When the (110) surface of Zr4TiN5 in I4/m (15.1 Å film) is calculated with r2SCAN+SOC, the electron work function is 2.24 eV.

We ran HSE on the (110) surface of PtAg in P4/nmm (3.9 Å film) and found that its electron work function is 5.07 eV.

When the (11-20) surface of BaMg2Zn2Ge2 in R-3m (11.2 Å film) is calculated with GGA-PBEsol, the electron work function is 3.44 eV.

We ran HSEsol on the (112̄0) surface plane of Au-Ag-In compound AuAg₄In in P3m1 (8.9 Å film) and found that its electron work function is 4.18 eV.

When a (110) slab of Ca-Pd compound Ca₂Pd₃ (about 9 Å thick, with Ba for the outermost Ca) is calculated with optPBE-vdW, the electron work function is 2.94 eV.

We ran r2SCAN+D3(BJ)-ATM on the (1 0 0) surface plane of HfTaGe (hafnium tantalum germanide) in I4/mmm (7.7 Å film) and found that its electron work function is 4.26 eV.

We ran vdW-DF3-opt2 on the (101̄0) surface plane of NaIrS₂ (sodium iridium sulfide) in P3̄m1 (9.4 Å film) and found that its electron work function is 4.70 eV.

We ran r²SCAN on the (1 1 0) surface plane of Zr₃AuC (zirconium gold carbide) in Cmcm (9.7 Å film) and found that its electron work function is 3.13 eV.

When the Ti₄AlSiN₂ (112̄0) surface in P6̄m2 (4.4 Å film) is calculated with r²SCAN, the electron work function is 3.42 eV.

When a (0001) slab of Ru₂IrO₆ (ruthenium iridium oxide) (about 8 Å thick ({111} on the underlying cubic axes), with S for the outermost O) is calculated with r²SCAN, the electron work function is 5.20 eV.

When the (1 1 0) surface plane of Ba-Cd compound Ba₂Cd in I4/mmm (14.8 Å film) is calculated with r²SCAN, the electron work function is 2.48 eV.

We ran HISS on Br_Te (site 4 of 4) in a sheet of ordered Zr₀.₅Ti₀.₅SeTe (1 in 12) and found that its electron work function is 4.89 eV.

We ran WC on the (1 1 0) surface plane of Sc-Zn-Ga compound Sc₂ZnGa in Fm3̄m (4.7 Å film) and found that its electron work function is 3.01 eV.

We ran r²SCAN on the (1 0 0) surface plane of Sr-Au-Zn-Sn compound SrAu₂ZnSn in I4̄m2 (11.0 Å film) and found that its electron work function is 3.86 eV.

When the (1 1 0) surface plane of Hf-Ag-Cu compound Hf₂AgCu in P4mm (14.1 Å film) is calculated with GGA-PBEsol, the electron work function is 4.31 eV.

We ran GGA-PBEsol on the (110) surface of ScAuAg in I4mm (5.0 Å film) and found that its electron work function is 4.01 eV.

We ran r²SCAN on the (112̄0) surface plane of BaGdO₂ (barium gadolinium oxide) in R3̄m (7.1 Å film) and found that its electron work function is 2.44 eV.

We ran r²SCAN on a (100) film of IrZn8 (about 8 Å thick ({110} on the underlying cubic axes)) and found that its electron work function is 3.94 eV.

When a sheet of VPt2S4Te2 in C2/m (2 layers) is calculated with rVV10 (remark: doubtful: the cells may differ in a second way, such as a distortion that only some of them made, so their differences needn't come from the stated change), the electron work function is 5.05 eV.

When the (101̄0) surface plane of Sc₃Pd₂Al₃Si (scandium palladium aluminum silicide) in P6̄2m (18.4 Å film) is calculated with GGA-PBEsol, the electron work function is 3.59 eV.

We ran r²SCAN on the (0001) surface plane of Ni-Cu-Sn compound NiCu₂Sn₄ in R3̄m (8.8 Å film) and found that its electron work function is 4.12 eV.

We ran r²SCAN on a (101̄0) slab of Y-Ag-Sn compound YAgSn (about 8 Å thick) and found that its electron work function is 4.57 eV.

We ran HISS on the (100) surface of Pt4Cu3 in I4/mmm (5.4 Å film) and found that its electron work function is 5.38 eV.

We ran WC on the (110) surface of Au5Zn4Al in P4/mmm (6.7 Å film) and found that its electron work function is 4.47 eV.

We ran r²SCAN on the (112̄0) surface plane of Sr-Ag-Bi compound SrAgBi in R3̄m (7.5 Å film) and found that its electron work function is 3.73 eV.

We ran GGA-PBEsol on the (1 0 1) surface plane of HfMoN (hafnium molybdenum nitride) in P4/nmm (8.8 Å film) and found that its electron work function is 4.27 eV.

We ran GGA-PBEsol on the (1 1 0) surface plane of Pt-In compound PtIn₅ in I4/mcm (7.0 Å film) and found that its electron work function is 4.09 eV.

We ran r²SCAN on the (11-20) surface of Nb3VGa2C2 in P3m1 (7.7 Å film) and found that its electron work function is 3.59 eV.

When the (1 0 0) surface plane of SrIrSi (strontium iridium silicide) in P4/nmm (6.1 Å film) is calculated with r²SCAN, the electron work function is 3.04 eV.

When As substituting for Se (site 1 of 2) in a sheet of ReSeTe (1 in 12) is calculated with r²SCAN (remark: doubtful), the electron work function is 4.93 eV.

When a (0001) slab of Ag-Ga compound Ag₃Ga₂ (about 11 Å thick, with Al for the outermost Ga) is calculated with GGA-PBEsol (remark: doubtful: the cells may differ in a second way, such as a distortion that only some of them made, so their differences needn't come from the stated change), the electron work function is 4.48 eV.

We ran r2SCAN+D3(BJ) on the Sc₄CN (0 1 0) surface in C2/m (9.7 Å film) and found that its electron work function is 3.11 eV.